(101) surface of α-cristobalite SiO2 with 4.9 Q³ silanols/nm², band of the antisymmetric Si-O stretch of O bonded to La and two Si (one mode per cell) at the reacting site after the step La-O-H* + HfCl4 → La-O-HfCl3* + HCl (earlier: LaCp3 binds at O-H and loses Cp as CpH, then H2O replaces the grafted group's Cp with OH, releasing CpH (twice)), 1.6 nm² per periodic cell by r²SCAN+rVV10 (remark: the product may have lower forms) → average length of the stretching bonds 1.637 angstrom, k∥ (Cartesian, interatomic, along the bond) 22.5 eV/Å², contrib. of named motion to band 50 %
gas-phase abstraction pathway from Cu(dmap)2 + H to Cu(CH3N(CH3)CH2CH(CH2)O)(dmap) + H2, dmap: 1-dimethylamino-2-propoxide by ωB97X-D3(BJ) → r(H-H) for the newly formed bond in product 2 0.76 angstrom, Mayer BO (new H-H bond, product 2) 1.00
interstitial-type O defect near the boundary of non-crystalline HfO2 on non-crystalline InGa3Zn2O8, located 0.1 Å from interface 2 within a-HfO2, at q = +2 bonded to 1 Hf + 2 O, at q = -2 bonded to 2 Hf + 1 In by TASK (remark: one site in one model; a metastable level in HSE06; the glass itself may hold the carrier; not converged with the cell's size; the same calculation in HSE06 missed its lab check) → E(-1/-2) − EV, with EV of amorphous InGa3Zn2O8 0.63 eV
monoclinic HfO2 (P21/c), zirconium–titanium defect pair (Zr_Hf–Ti_Hf), charge +1, spin 1/2, about C1 symmetry, nucleus: O with 3 Hf at 2.03 to 2.19 Å, 2.76 Å from the atom with the most spin by HSE06 → smallest-magnitude principal value of the ¹⁷O hyperfine tensor -0.10 MHz, intermediate-magnitude principal value of the ¹⁷O hyperfine tensor -0.52 MHz, largest-magnitude principal value of the ¹⁷O hyperfine tensor -21.5 MHz, core correction A1c to the ¹⁷O Fermi-contact hyperfine coupling 5.88 MHz
gaseous Zr(OtBu)2, name: bis(tert-butoxo)zirconium by binary-encounter-Bethe (BEB) theory on Hartree-Fock orbitals with an ωB97M-V threshold (remark: not checked against measurements; spin-contaminated) → total electron impact ionisation cross-section at 8 eV 1.50 Å², total electron impact ionisation cross-section at 10 eV 2.58 Å², total electron impact ionisation cross-section at 12 eV 3.42 Å², total electron impact ionisation cross-section at 15 eV 5.55 Å²
zincblende GaP, vacancy–nitrogen defect pair (V_P–N_P), charge 0, spin 1/2, about C1 symmetry, nucleus: P with 4 Ga at 2.35 to 2.38 Å, 6.16 Å from the atom with the most spin by DD-PBE0 on HSE06 geometries (remark: this charge is never the stable one) → site spin magnetisation (Voronoi-cell integration) 0.024 electrons
wurtzite Zn0.67Mg0.33O with Si on 4.17% of the cation sites and compensating vacancies on 4.17% of the cation sites, stress-free, one quasi-random Zn28Mg16Si2O48 cell by r²SCAN+rVV10 (remark: not checked against measurements) → longitudinal bulk acoustic wave velocity along the c axis, open circuit 6.47 km/s
Ho-doped monoclinic Hf0.5Zr0.5O2 (P21/c) with Ho on 18.8% of cation sites and charge-compensating vacancies on 4.69% of O sites, zero external stress, random alloy modelled by one Hf13Zr13Ho6O61 SQS by LDA (remark: not checked against measurements; the polar phase is strongly distorted; a more distorted form of the stress-free polar phase is lower) → energy relative to the polar orthorhombic Pca2_1 phase -4.9 meV per formula unit
Fe_B in free-standing monolayer h-BN by r²SCAN+rVV10 (remark: depends on the cell's size; not checked against measurements) → E_f(q = 0) relative to bcc Fe and α-B 6.12 eV
reaction NiCp(NO)(g) + 6/5 SiH3Cl(g) → NiSi(s) + 4/5 CpH(g) + 1/5 SiCl2(g) + CO(g) + 4/5 HCl(g) + NH3(g) by r²SCAN+rVV10//rev-vdW-DF2 (remark: this method missed its lab check, putting depositions too far uphill) → ΔE_elec of reaction -2.09 eV, ΔG_rxn (200 °C, each gas at 1 bar) -3.07 eV, ΔG_rxn (300 °C, each gas at 1 bar) -3.30 eV, ΔG_rxn (400 °C, each gas at 1 bar) -3.52 eV
amorphous In-Ga-Zn oxide (In:Ga:Zn = 3:1:1), In atom (with a share of the trapped electrons; neighbours O at 2.09, 2.15 and 2.17 Å; nearest metal Zn at 2.60 Å; 4.52 Å from the defect) at interstitial H (charge -1; as a hydroxyl; nearest metals Zn at 2.4 Å, In at 2.6 Å, Ga at 2.6 Å, In at 2.7 Å and In at 2.9 Å) by r²SCAN (remark: not checked against measurements; a learned potential made the glass; metals trap two of the electrons, and in HSE06 such forms are almost never as stable as charge +1; includes a lasting rearrangement of the glass; without the cell's charged background, about 0.2 eV higher per unit of positive charge; with the core hole its sign may differ) → initial-state In 1s binding energy relative to the average for indium in the defect-free film 0.15 eV, initial-state ΔBE(In 1s) vs. the same atom without the defect 0.12 eV
Si(NH2)3-NH2 + H2O reaction in aqueous solution (Si–N cleavage, silicon nitride cluster model), extra explicit H2O: 4, medium: pure water, mechanism: associative by DLPNO-CCSD(T)/CBS//B3LYP-D4 plus ωB97M-V/SMD solvation (remark: this method missed its lab check) → reactant-complex free energy at 25 °C, referenced to the free reactants 14.2 kJ mol⁻¹, free energy of the Si–O bond-forming transition state TS1 relative to the isolated reactants at 25 °C 84.6 kJ mol⁻¹, Gibbs free energy at 25 °C of adduct intermediate Int1 referenced to the infinitely separated reactants -5.3 kJ mol⁻¹, G(INT2, adduct) − G(separated reactants) at 25 °C -4.0 kJ mol⁻¹, G_rel(TS2) at 25 °C (Si–N bond rupture, isolated reactants = 0) 0.5 kJ mol⁻¹, G(product complex) − G(separated reactants) at 25 °C -68.9 kJ mol⁻¹
the aqueous cleavage of the Si-O bond of Si(OH)3-OTi(OH)3 (a cluster model of a silicate of Ti) by OH⁻, 3 further explicit waters, etchant at 1 mol/L, associative path by ωB97M-V/SMD//B3LYP-D4 (remark: this method missed its lab check; the change with temperature is unreliable; the metal has fewer neighbors than in many solids, so may react far more easily than its film; the metal may hold too few waters; forms with a further bridge, which can be much lower, were left out) → largest free energy barrier at 80 °C measured from the reactants or any preceding minimum 61.2 kJ mol⁻¹, log10 of the reaction rate per bond in 1/s from the Eyring equation at 80 °C with 1 M etchant 3.8
substitutional Sc impurity at a lattice site 2.2 Å beneath the (110) surface of W by BEEF-vdW on rescaled rev-vdW-DF2 geometries (remark: the same calculation in rev-vdW-DF2 missed its lab check on pure metals) → E_sub (Sc replacing W, solid Sc and W as references) 0.15 eV, E_segr from a like site at 4.4 Å depth to this site (negative if exothermic) 0.06 eV
gas-phase V(t-Bu)Cl3 → VCl3 + t-Bu by ωB97M-V//ωB97X-D3(BJ) (remark: not checked against measurements) → ΔE_diss(0 K) 1.56 eV
reaction Ru(cymene)(chd)* → Ru(cymene)* + chd* on Ru(10-15) precovered with 5.9 NH per nm², 1.69 nm² cell, chd: 1,3-cyclohexadiene, cymene: p-cymene by r²SCAN+rVV10//rev-vdW-DF2 (remark: the same calculation in rev-vdW-DF2 missed its lab check on clean surfaces' barriers; the layer rearranges into a higher form than its reference, and a lower one may exist; an adsorbate's ring lies on the surface, and has nearly left its metal; an adsorbed state may be short-lived; the search may have missed a lower arrangement of the layer) → transition-state energy relative to the adsorbed reactant 0.32 eV
bare β-Mo2N(001), ordered monolayer of the thiol C18H38S (R-SH → RS* + ½ H2, R = octadecyl), 5.54 molecules per nm², 1 per cell by rev-vdW-DF2 (remark: this kind of calculation missed its lab check; r2SCAN+rVV10's magnetism here may be an artefact; such tilts were far too large) → chain tilt angle from the surface normal 22 degrees
bare Rh(111) surface, band of the bend of CH bonded to two C and Co (mixed with the skeletal bend at CH bonded to two C and Co; the 6th highest in wavenumber of 6 such; 5 modes per cell) at the reacting site after the step CoCp(CO)2 → Co(C5H5)(CO)* + CO*, 1.0 nm² per periodic cell by PBEsol (remark: not checked against measurements; the product may have lower forms) → IR intensity per cell from the dynamic dipole normal to the surface 28 km/mol
F in an interstitial site at the N-terminated wurtzite-AlN(000-1)/Al3Sc(111) coincidence interface, minimum-energy site, areal solute density 1/1.16 nm⁻², commensurate 4:13 surface cells, θ = 13.9°, ε(AlN) = 3.2%, 3.2% by r²SCAN (remark: an idealized interface, with no sites tried inside the AlN) → distance between the fluorine solute and its closest aluminum neighbor 2.05 angstrom, distance between the fluorine solute and its closest nitrogen neighbor 2.58 angstrom, Bader charge of the F solute -1.05 e, Voronoi volume VV of solute F 12.2 Å3
a-InZnO (In:Zn = 2:1), O atom (neighbours In at 2.07 Å (which has 5 O), In at 2.10 Å (5 O), In at 2.13 Å (5 O); 2.63 Å from the defect) at an O vacancy (charge 0; the missing O was bonded to 3 In and 1 Zn; nearest metals In at 1.6 Å, In at 2.1 Å, In at 2.4 Å, Zn at 2.7 Å and In at 3.7 Å) by r²SCAN (remark: not checked against measurements; a learned potential made the glass; it may ionize in a larger cell; with the core hole its sign may differ) → initial-state O 1s binding energy relative to the average for oxygen in the defect-free film 0.03 eV, initial-state ΔBE(O 1s) vs. the same atom without the defect 0.33 eV
Ru(CO)5 on Al-terminated RuAl(100) with a preadsorbed CO density of 6.2 × 10¹⁴ cm⁻², slab cell with a surface area of 1.61 nm² by rev-vdW-DF2 (remark: this method missed its lab check on clean surfaces) → chemisorption or physisorption energy (negative if bound) -2.20 eV, shift in adsorption energy vs. the clean surface (positive if weaker) -0.02 eV
amorphous InGaZnO4 with 6.9 OH per nm², F atom (in a molecule with no bond to the surface; bonded to H; accepting 2 H bonds from O, donating an H bond to O) of intact adsorbed HF, coverage 0.86 per nm² by r²SCAN ΔSCF on r²SCAN+rVV10 geometries (remark: not checked against measurements; one small patch, and a learned potential made the glass; the surface is metastable, as it has a lower form; at best metastable, as a reacted form is lower; a bond of the surface opens) → F 1s binding energy shift relative to F bonded to H in gas-phase HF -4.86 eV, initial-state contribution to the F 1s core-level shift relative to F bonded to H in gas-phase HF -2.01 eV, final-state relaxation contribution to the F 1s chemical shift from fluorine bonded to hydrogen in the free HF molecule -2.85 eV
Ga at the coincidence-lattice interface between Cu(111) and Si-terminated 3C-SiC(111), A = 0.72 nm² per solute, coincidence lattice of 13:9 surface meshes, azimuthal rotation 13.9°, SiC strained by -1.4% and -1.4% by r²SCAN (remark: not checked against measurements; an idealized interface, with no sites tried inside the SiC; the conductor would break within itself first) → ΔE_seg^s, bulk Cu substitutional site → Cu fracture surface (negative if segregation is favored) -0.48 eV
β-ZrF4(100) slab with one ZrF4 unit added, reaction Zr(OH)3* + F* + H2O(g) → Zr(OH)4* + HF(g) at the added Zr atom (originally bonded to 6 F), 1.54 nm² slab cell by rev-vdW-DF2//r²SCAN+rVV10 (remark: not checked against measurements) → energy of reaction for ligand uptake 0.30 eV
gaseous Ru(MeCp)Cl by ωB97X-D3(BJ) → permanent electric dipole moment (μ) 4.54 D
TiBr4/C54-TiSi2(111) (Si termination, I precoverage 5.9 nm⁻²), slab cell with a surface area of 1.36 nm² by rev-vdW-DF2 (remark: the layer has a lower arrangement that the search missed) → longest titanium-bromine bond length in the adsorbate 2.34 angstrom
bare amorphous Al2O3, C atom (in C5H7O2; bonded to H and 2 C) of reacted acetylacetone (enol) (split into C5H7O2 (on Al) and H (on O)), coverage 0.90 per nm² by r²SCAN ΔSCF on r²SCAN+rVV10 geometries (remark: not checked against measurements; one small patch, and a learned potential made the glass; other products may be lower) → C 1s core-level shift with respect to the C bound to H and 2 C atoms in gaseous Hacac 0.41 eV, initial-state part of the C 1s shift (relative to C bonded to H and 2 C in gaseous Hacac) 1.24 eV, final-state (screening) part of the C 1s shift (relative to C bonded to H and 2 C in gaseous Hacac) -0.83 eV
reaction Zr(cyclo[CCHCHCHCH])* → Zr* + cyclo[CCHCHCHCH]* on Al-terminated D023-ZrAl3(110) by harmonic transition-state theory on optB88-vdW//rev-vdW-DF2 (remark: the same calculation in rev-vdW-DF2 missed its lab check on barriers) → log10 of the rate constant of the forward reaction in s⁻¹ at 200 °C -10.5, log10 of the rate constant of the forward reaction in s⁻¹ at 300 °C -6.3, log10 of the rate constant of the forward reaction in s⁻¹ at 400 °C -3.4, log10 of the reverse rate constant in s⁻¹ at 300 °C, per site at unit coverages 7.0
m-ZrO2, interstitial carbon atom (C_i), N↑ − N↓ equivalent to 1 μB at q = +1 and 0 μB at q = 0 by r²SCAN (remark: one charge is never the lowest (negative U); the host also self-traps holes; such energies were too low in their lab check) → vertical transition energy for radiative hole capture, initial charge state 0 1.56 eV, vertical optical ionization energy, hole to the valence band, initial charge state +1 4.10 eV
MoC (P-6m2), Be on Mo's site by PBEsol on r²SCAN geometries (remark: not checked against measurements) → defect formation energy of dissolved Be, chemical potentials fixed by bulk Be and bulk Mo 4.20 eV
exchange reaction HfF4(g) + SiCl4(g) → HfClF3(g) + SiCl3F(g) by ωB97X-D3(BJ) → transition-state entropy at 298 K and 1 bar relative to the separated reactants, singlet path -165.3 J/(mol K), zero-point part of the transition-state enthalpy, singlet route, relative to infinitely separated reactants 3.8 kJ mol⁻¹
the Σ99 (771)[1-10] symmetric tilt grain boundary in fcc Cu, pulled along its normal at 0 K with the lateral lattice held, 66-site bicrystal 2.5 Å across at its narrowest with boundaries 12 Å apart, 450 eV cutoff by r²SCAN (remark: a lower structure of the boundary exists; a rearranged structure's, as it gave way in part first, so it may depend much on the loading steps) → mean lateral stress at maximum σn, tensile stresses positive 16.6 GPa, shear stress acting on the interface plane at the normal-stress maximum 0.0 GPa